optB88-vdW//rev-vdW-DF2 gives the elementary step CH$_3$F* + * → CH$_3$* + F* on TaSi$_2$(10$\bar{1}$2) with Si termination (remark: the same calculation in rev-vdW-DF2 missed its lab check) a transition-state energy relative to the adsorbed reactant of 0.73 eV and an E$_{TS}$ − E(gas-phase reactant) of 0.47 eV.
r2SCAN on r2SCAN+rVV10 geometries gives a surface Si atom (bonded to H and 3 O; 1.4 Å below the adsorbate-free surface's top heavy atom) beside reacted Si2H6 (split into H5Si2 (on O) and H (on Si)) on surface of dried amorphous SiO$_2$, with exposed Si atoms under strain and 1.4 free OH per square nanometre (coverage 0.69 × 10¹⁴ cm⁻²) (remark: one small patch, and a learned potential made the glass; the surface is metastable, as it has a lower form; other products may be lower) a Bader atomic charge q(Si) in the electronic ground state of 3.10 e and a QTAIM charge of Si in the presence of the core hole, including the hole's charge of 3.06 e.
PBEsol gives a hydrogen-on-phosphorus substitution ($\mathrm{H_{P}}$) in zinc-blende aluminium phosphide (F$\bar{4}$3m) (q = +2, H displaced from the lattice site after relaxation) a length of each of the 2 shortest H–Al contacts, counting neighbors of H and of its unrelaxed position of 1.92 Å, a k$_{stretch}$(H–Al) for the 2 nearest Al neighbouring H or its starting site of 0.5 eV/Å², a H–Al distance (3rd to 4th nearest Al among the neighbors of H and of its initial site) of 3.44 Å and a H–Al stretching force constant for the 3rd to 4th nearest Al among the neighbors of H and of its initial site of -0.3 eV/Å².
B2GP-PLYP-D3(BJ)//ωB97X-D3(BJ) gives gas-phase dissociative attachment (e + GeH$_3$(NH$_2$) → NH$_2$ + GeH$_3$⁻) (remark: not checked against measurements) a minimum energy thermochemically required for the reaction at 0 K of 2.01 eV.
r2SCAN with spin–orbit coupling + Boltzmann transport with a constant mean free path gives RhHg$_2$ intermetallic (P4/mmm) (r2SCAN-relaxed structure) (remark: the same calculation in r2SCAN missed its lab check) an apparent carrier concentration from the magnitude of the mean Hall coefficient at 295 K of 4.05 ×10²² cm⁻³ and a Hall mobility at 295 K divided by the mean free path in nm of 0.974 cm2/V·s.
r2SCAN+rVV10 gives a surface W atom (bonded to 10 W, and to Cl of the adsorbate; level with the adsorbate-free surface's top heavy atom; one of 3 alike) beside adsorbed atomic Cl on clean W(110) (coverage 0.88 × 10¹⁴ cm⁻²) a W-W bond length (min) of 2.69 Å, a longest W–W bond length of 3.20 Å and a substrate–adsorbate bond distance d(W–Cl) of 2.58 Å.
r2SCAN+rVV10 predicts that single Hf atom on Se-deficient freestanding monolayer 1H-WSe$_2$, one Se atom removed from the top surface (adsorbed from above, 80-atom sheet supercell) has an ε$_{HOMO}$ relative to E$_{vac}$ on the atom's side of -4.89 eV and a lowest unoccupied eigenvalue aligned to the electrostatic vacuum potential on the atom's side of -3.42 eV.
RPBE ΔSCF on r2SCAN+rVV10 geometries predicts that a C atom (in C8H24N4Ta; bonded to 3 H and N; one of 8 alike) of reacted Ta(NMe2)5 (split into C8H24N4Ta (on Ru) and C2H6N (on Ru)) on bare Ru(0001) (coverage 0.99 per nm²) (remark: not checked against measurements; other products may be lower) has a C 1s binding energy shift relative to C bonded to 3 H and N in gas-phase Ta(NMe2)5, with the work function of the adsorbate-free surface added of 0.00 eV.
ωB97M-V//ωB97X-D3(BJ) gives the gas-phase dissociation AlH(SiMe3) → Al(SiMe3) + H (remark: not checked against measurements) an energy required to break the bond at T = 0 K of 2.22 eV.
LC-ωPBE-D3(BJ)/SMD//B3LYP-D4 predicts that aqueous Si-O scission with the HF/H$_3$O⁺ pair as the etchant (Si(OSiH$_3$)F$_2$-OSiH$_3$ cluster for SiO$_2$) (microsolvated by 3 additional H2O, c(preassociated etchant) = 1 mol/L, associative path) (remark: this method missed its lab check) has a ΔG(separated reactants → reactant complex) at 25 °C of 35.7 kJ/mol, a Gibbs free energy difference ΔG at 25 °C of transition state 1 (Si-F formation accompanied by H transfer) with respect to the sum of the isolated reactants of 53.2 kJ/mol, a Gibbs free energy of the first intermediate (adduct) relative to the separated reactants at 25 °C of 46.9 kJ/mol, a ΔG of TS2 vs. separated reactants (H transfer, 25 °C) of 47.6 kJ/mol, a G(INT2, adduct) − G(separated reactants) at 25 °C of 47.4 kJ/mol and a Gibbs free energy of TS3 (Si-O bond cleavage) relative to the separated reactants at 25 °C of 53.2 kJ/mol.
ωB97X-D3(BJ) predicts that IrH(CO)$_3$ + HCl → IrH$_2$Cl(CO)$_3$ (gas phase, oxidative addition) has an Ir partial charge in the first reactant (Hirshfeld scheme) of -0.10 e, a reacting Cl-H bond distance in reactant 2 of 1.28 Å, a Mayer bond order in reactant 2 of the Cl–H bond involved in the reaction of 0.99 and a Hirshfeld atomic charge q(Cl) in the second reactant of -0.13 e.
r2SCAN-D4/SMD//B3LYP-D4 gives the cleavage of the Sn–O bond by aqueous Cl⁻ in the Sn(OH)$_3$-OSn(OH)$_3$ cluster model of SnO$_2$ (plus 3 explicit H2O, etchant conc. 1 M, route beginning with attachment of the incoming group to the metal) (remark: this method missed its lab check; the change with temperature is unreliable; the metal has fewer neighbors than in many solids, so may react far more easily than its film; the metal may hold too few waters; ωB97M-V's barriers on metals are below measured ones; forms with a further bridge, which can be much lower, were left out) a decadic logarithm of the Eyring–Polanyi rate per bond in s⁻¹ at 80 °C with etchant at 1 mol dm⁻³ of 5.9.
HSE06 on r2SCAN geometries gives an O atom (bonded to 2 Ga and 1 Zn; to 3 Ga without the defect; 2.70 Å from the defect) at an O vacancy (charge +2; the missing O was bonded to 1 In, 1 Ga and 2 Zn; nearest metals Zn at 2.1 Å, Zn at 2.3 Å, In at 2.5 Å, Zn at 3.0 Å and Ga at 3.1 Å) in a-InGaZnO$_4$ (cooling rate 3 K/ps) (remark: such values missed their lab check; a learned potential made the glass; includes a lasting rearrangement of the glass) a ¹⁷O quadrupole coupling constant (C_Q) of 3.70 MHz.
r2SCAN-D4//ωB97X-D3(BJ) predicts that the electron-attachment-induced fragmentation of vapor-phase SnHI$_2$ into SnHI⁻ and neutral I (remark: not checked against measurements) has a minimum energy thermochemically required for the reaction at 0 K of -0.14 eV.
harmonic transition-state theory on r2SCAN+rVV10//rev-vdW-DF2 predicts that the formation of Mo(NH)Cl$_3$* and HCl* from Mo(HCl)(NH)Cl$_3$* on the Mo/N-terminated (001) facet of β-phase Mo$_2$N (remark: the same calculation in rev-vdW-DF2 missed its lab check on barriers; the program warned about an electronic state; only an estimate, as no saddle converged) has a log10 of the reverse rate constant in s⁻¹ at 300 °C, per site at unit coverages of 8.0.
ωB97X-D3(BJ) predicts that the transition state of the gas-phase ligand metathesis of NiCl$_2$ with Si$_2$H$_6$ yielding NiHCl and SiH$_3$SiH$_2$Cl (on the S = 1 surface) has a r(Si–Cl) for the bond being formed of 2.29 Å and a Mayer bond order of the incipient Si···Cl bond of 0.69.